Computed values

ωB97X-D3(BJ) run on gaseous SiMeI2, name: diiodo(methyl)silicon finished: Hirshfeld charge on the Si atom = 0.20 e, Hirshfeld charge on the methyl ligand = -0.05 e, Hirshfeld charge on each I atom = -0.07 e, Hirshfeld spin population on the Si atom = 0.63, Hirshfeld spin population on the methyl ligand = 0.09, Hirshfeld spin population on each I atom = 0.14
transition-state theory on r2SCAN-D4//PBE0-D3(BJ) run on gas-phase reaction Sn(OtBu)4 + H2O → Sn(OH)(OtBu)3 + tBuOH (remark: not checked against measurements; the saddle lies below the separated products; the barrier from the reactants' complex may be much higher) finished: log10 of the rate per molecule in s⁻¹ under 100 Pa of the co-reactant (200 °C) = 2.3, log10 of the rate per molecule in s⁻¹ under 100 Pa of the co-reactant (300 °C) = 2.3, log10 of the rate per molecule in s⁻¹ under 100 Pa of the co-reactant (400 °C) = 2.3
RPBE//rev-vdW-DF2 run on CO* dissociation to C* and O* on the Ru(10-15) surface in the presence of preadsorbed oxygen (14.8 atoms/nm²), periodic surface cell of 1.35 square nanometres (remark: the barrier may be too high, as the path starts above the reactants' lowest state; the surface itself rearranges; the layer rearranges into a higher form than its reference, and a lower one may exist; the search may have missed a lower arrangement of the layer) finished: activation barrier from the adsorbed reactant = 3.49 eV, energy of the transition state relative to the gas-phase reactant = 2.90 eV, energy of the transition state less that on the clean surface, both relative to the gas = 3.39 eV
r2SCAN+rVV10 run on β-Si3N4 (0001) with surface densities of 6.0 nm⁻² for NH2 and 6.0 nm⁻² for NH, C atom (in C5H5Mg; bonded to H and 2 C; one of 3 alike) of the adsorbed product of the step N-H* + MgCp2 → N-Mg(C5H5)* + CpH, areal coverage of 0.67 per square nanometer (remark: the product may have lower forms) finished: bond length C-H = 1.08 Å, bond length C-C = 1.41 Å, height above the adsorbate-free surface's top heavy atom = 3.0 Å
rev-vdW-DF2//r2SCAN+rVV10 run on pristine Co(0001), reaction [C5H7O2]* + HfCl4 → Cl* + [C5H7O2]HfCl3* at a full inhibitor layer of acetylacetone (enol) (bound by Hacac → C5H7O2* + ½ H2; 2.7 per nm²), 1.47 nm² periodic slab model (remark: not checked against measurements; from a constrained structure, not a true saddle) finished: transition-state energy (relative to the separated reactants) = -0.64 eV
r2SCAN ΔSCF on r2SCAN+rVV10 geometries run on bare RuAl(110) surface, N atom (bonded to 2 C and Zr, and to Al of the surface) of intact adsorbed ZrCp(NMe2)3, areal coverage of 1.00 per square nanometer (remark: its lab check passed, but had no case like this) finished: core-level N 1s binding energy (from the Fermi level, calibrated to one measured line) = 398.42 eV
r²SCAN run on amorphous indium gallium zinc oxide with an atomic ratio of In:Ga:Zn = 1:1:2, O atom (bonded to 1 In and 3 Zn at 2.02 to 2.17 Å), pristine, quenched model 2 (remark: such values missed their lab check; a learned potential made the glass) finished: quadrupole coupling C_Q of ¹⁷O = 1.69 MHz, field-gradient asymmetry η = 0.63
B2GP-PLYP-D3(BJ)//ωB97X-D3(BJ) run on gas-phase dissociative electron attachment e⁻ + SiMe(OMe)2 → Si(OMe)2 + CH3⁻ (remark: not checked against measurements) finished: thermochemical threshold energy at 0 K = 1.71 eV
r2SCAN+rVV10//rev-vdW-DF2 run on bond scission in CH3C* to give CH3* and C* on the RhSi(011) slab terminated by Si atoms (structure type MnP, bulk cell with b < a < c) (remark: the same calculation in rev-vdW-DF2 missed its lab check) finished: activation barrier from the adsorbed reactant = 1.85 eV
r²SCAN run on an O vacancy in amorphous In-Zn oxide (In:Zn = 2:1), 168-atom sample no. 2 (remark: a learned potential made the glass; not checked against measurements; the highest saddle's energy is only estimated) finished: long-range migration barrier from the deepest site (charge +2) = 1.08 eV
PBEsol on rescaled r2SCAN geometries run on Cu (space group Fm-3m, #225), W-S pair (W on Cu's site and S on Cu's site), supercell size: 108 sites (remark: the same calculation in r2SCAN missed its lab check on indium's pairs in Cu and Ag; the interaction reaches far, so further shells and periodic images may matter) finished: binding energy (of the most stable configuration found, positive if they attract) = 0.251 eV
r2SCAN on HSE06 geometries run on 4H-SiC, Si vacancy paired with a Cl atom occupying a C lattice site (V_Si–Cl_C), 4H polytype, charge 0, spin 1/2, on the hexagonal site of C and the quasi-cubic site of Si, about C1 symmetry, nucleus: Si with 4 C at 1.84 to 1.90 Å, 1.84 Å from the atom with the most spin, the higher in isotropic coupling's size of 2 such finished: net spin on the atom (in its Voronoi cell) = 0.001 electrons
transition-state theory on optB88-vdW//r2SCAN+rVV10 run on a-SiO2 with a surface OH coverage of 4.1 per nm², reaction O-H* + MoO2Cl2 → O-MoO2Cl* + HCl at a full inhibitor layer of acetic acid (bound by AcOH + OH* → C2H3O2* + H2O; 3.4 per nm²), less one molecule per cell,, cell footprint 1.45 nm², gas pressure set to 10 Pa (remark: not checked against measurements; one patch of a glass that a learned potential made; the separated products may be too high; the slab has a lower form; with estimated vibrations) finished: Arrhenius activation energy of desorption of the gaseous product (400 °C) = 0.36 eV, log10 of the rate constant of desorption of the gaseous product in s⁻¹ (400 °C) = 12.7
HSE06 run on Si(001)–Si3N4 interface, Si atom (bonded to 4 Si at 2.39 to 2.61 Å; 2.4 Å from the defect's centre; 2.3 Å into the Si from the interface) at a Si vacancy with added 2 H (charge 0; 4.3 Å into the Si from the interface) in a stack (remark: one small model of the interface) finished: intrinsic-atomic-orbital (IAO) charge of Si (ground state) = -0.13 e
rev-vdW-DF2 run on reaction Sc(Me-amd)* + H* → Sc* + HMe-amd* on Sc/Si-terminated ScSi(010) (axes c < a < b), HMe-amd: N,N'-dimethylacetamidine, Me-amd: N,N'-dimethylacetamidinate (remark: this method puts whole depositions too far uphill; the program warned about an electronic state) finished: reaction energy (each species adsorbed separately) = 2.26 eV
harmonic transition-state theory on RPBE//rev-vdW-DF2 run on CH(a) → C(a) + H(a) step on an Al3Ti(110) slab with Al termination finished: log10 of the forward rate constant in s⁻¹ (200 °C) = 0.7, log10 of the forward rate constant in s⁻¹ (300 °C) = 2.9, log10 of the forward rate constant in s⁻¹ (400 °C) = 4.4, log10 of the backward rate constant in s⁻¹ (300 °C, per site at unit coverages) = 9.9
rev-vdW-DF2 run on a vacancy of N in free-standing monolayer ZrNCl (β) (remark: a shallow level, mostly set by the cell's size; depends on the cell's size; such values missed their lab check) finished: transition level above valence band (+1/0) = 1.60 eV, transition level below conduction band (+1/0) = 0.32 eV, transition level relative to the vacuum level (+1/0) = -5.28 eV
r2SCAN-D4//ωB97X-D3(BJ) run on the gas-phase dissociative ionization e⁻ + InH(OH2) → In(OH2) + H⁺ + 2 e⁻ (remark: not checked against measurements) finished: thermochemical threshold energy at 0 K = 16.17 eV
r²SCAN run on amorphous In-Ga-Zn oxide (In:Ga:Zn = 3:1:2), O atom (bonded to 3 In and 1 Zn; 3.76 Å from the defect) at an O vacancy holding one H (charge +1; as H on metal; the missing O was bonded to 2 In and 1 Ga; nearest metals Ga at 1.8 Å, In at 2.2 Å, In at 2.4 Å, Ga at 3.4 Å and Zn at 3.5 Å) (remark: not checked against measurements; a learned potential made the glass; without the cell's charged background, about 0.2 eV higher per unit of positive charge; with the core hole its sign may differ) finished: initial-state O 1s binding-energy shift (relative to its element's mean in the defect-free film) = 0.40 eV, initial-state O 1s binding-energy shift (relative to the same atom without the defect) = 0.02 eV
ωB97M-V//ωB97X-D3(BJ) run on electron-impact fragmentation of InHFCl gas into the cation InHF⁺ and the atomic anion Cl⁻ (remark: not checked against measurements) finished: thermochemical threshold energy at 0 K = 8.01 eV
DD-PBE0 on HSE06 geometries run on monoclinic HfO2 (space group P21/c), interstitial N, charge 0, spin 1/2, about C1 symmetry, nucleus: O with 3 Hf at 2.04 to 2.10 Å, 3.7 Å from the atom with the most spin finished: isotropic ¹⁷O hyperfine coupling a = -1.93 MHz, axial ¹⁷O hyperfine coupling b (A∥ = a + 2b) = -1.23 MHz, quadrupole coupling eQVzz/h of ¹⁷O = -1.03 MHz, net spin on the atom (in its Voronoi cell) = 0.006 electrons
r2SCAN on r2SCAN+rVV10 geometries run on B in place of Al paired with Sc in place of Al at the 180° domain wall on (11-20) in wurtzite AlN, the armchair inversion boundary, charge 0, defect at (0.333, 0.667, 0) and (-0.333, 0.333, -0.5) of the non-polar parent's cell, one defect per 107 Å² of wall, wall moving held flat (remark: not checked against measurements) finished: highest overall climb for the wall to pass the defect (easier direction) = 2.148 eV, highest overall climb for the wall to pass the defect (harder direction) = 2.262 eV, barrier for the same area of wall without the defect = 2.048 eV
r2SCAN+rVV10 run on MeSH adsorbed on bare θ-TaN(0001), ending in Ta, associative (non-dissociative) adsorption at 1.12 nm⁻² (remark: the surface is metastable, as it has a lower form; at best metastable, as a reacted form is lower in r2SCAN+rVV10) finished: net Bader charge on the adsorbate = -0.40 e, work function change on adsorption = -1.05 eV
r2SCAN-D4//PBE0-D3(BJ) run on the gas-phase reaction TeH(NiPr2) → Te + HNiPr2 (remark: not checked against measurements; the products need a change of spin) finished: activation enthalpy at 298 K (one step) = 119.1 kJ/mol